First-principles data

## Sr<sub>2</sub>CN<sub>2</sub>F<sub>2</sub> in P-3m1, trigonal, uniaxial strain ∥ [1-100]: +1%, transverse dimensions constant
PBEsol results
lowest Γ-point phonon frequency excluding acoustic modes (imaginary reported as negative): 70.54 cm-1

## SrCaSi in P42/mmc
r²SCAN results
lowest Γ-point phonon frequency excluding acoustic modes (imaginary reported as negative): 55.83 cm-1

## NbRh<sub>3</sub> in Pm-3m, cubic
r²SCAN results
lowest Γ-point phonon frequency excluding acoustic modes (imaginary reported as negative): 147.5 cm-1

## MoAl<sub>2</sub> in Cmmm, orthorhombic, with the lattice vectors of TaAl<sub>2</sub>
PBEsol results
lowest Γ-point phonon frequency excluding acoustic modes (imaginary reported as negative): 131.3 cm-1